Computed values

Calculations on tetragonal In<sub>2</sub>PdSc [No. 139] with r2SCAN yield a volume of 20 Å³/atom. Calculations on the (001) surface of AgAlGeSe4 [I-4] with r2SCAN yield a γ<sub>surf</sub> of 0.6 J/m^2.